crystal & case & functional & remark & short lattice constant of the pseudocubic cell [Å] & middle pseudocubic lattice parameter [Å] & length of the longest pseudocubic cell edge [Å] \\
\hline
HfO₂:Lu (Pca2₁, 6.25% cation-site substitution, 1.56% of O sites vacant for charge balance) & epitaxially strained to the (001) plane of the polar phase at -2% biaxial strain, in its own lowest-energy orientation, single Hf₃₀Lu₂O₆₃ SQS & LDA & not checked against measurements & 4.888 & 5.085 & 5.211 \\
antipolar Pbca phase of Hf₀.₅Zr₀.₅O₂ with Zn and W substituted on 3.12% and 3.12% of the cation sites, respectively & cell and ions relaxed to zero stress, single Hf₁₅Zr₁₅ZnWO₆₄ SQS cell & LDA & not checked against measurements & 4.960 & 5.011 & 5.182 \\
polar orthorhombic (Pca21) Hf0.5Zr0.5O2 with uncompensated vacancies on 1.56% of the O sites & clamped to the polar phase's (001) plane at +2% biaxial strain, in its own lowest orientation, one quasi-random Hf16Zr16O63 cell & r²SCAN & not checked against measurements & 4.993 & 5.153 & 5.369 \\
Y,Cl-codoped monoclinic ZrO₂ (P21/c) with Y on 6.25% of cation sites and Cl on 3.12% of anion sites & cell and ions relaxed to zero stress, single Zr₃₀Y₂O₆₂Cl₂ SQS cell & GGA-PBEsol & not checked against measurements & 5.153 & 5.275 & 5.282 \\
Mg-Ta co-doped Pbcn Hf₀.₅Zr₀.₅O₂ (3.12 cat.% Mg, 6.25 cat.% Ta) & cell and ions relaxed to zero stress, single Zr₁₅Hf₁₄Ta₂MgO₆₄ SQS cell & r2SCAN+rVV10 & not checked against measurements & 4.935 & 5.189 & 5.675 \\
tetragonal (P42/nmc) Hf0.5Zr0.5O2 with Ga on 6.25% of the cation sites and P on 6.25% of the cation sites & stress-free, one quasi-random Hf14Zr14Ga2P2O64 cell & r2SCAN+rVV10 & not checked against measurements; the tetragonal cell is distorted, and is tetragonal only on average & 5.042 & 5.071 & 5.200 \\
monoclinic (P21/c) Hf0.5Zr0.5O2 with Y on 9.38% of the cation sites and V on 9.38% of the cation sites & stress-free, one quasi-random Hf13Zr13Y3V3O64 cell & GGA-PBEsol & not checked against measurements & 5.110 & 5.164 & 5.337 \\
antipolar orthorhombic (Pbca) ZrO2 with Al on 12.5% of the cation sites and compensating vacancies on 3.12% of the O sites & clamped to the polar phase's (001) plane at -2% biaxial strain, in its own lowest orientation, one quasi-random Zr28Al4O62 cell & r²SCAN & not checked against measurements & 4.936 & 5.162 & 5.206 \\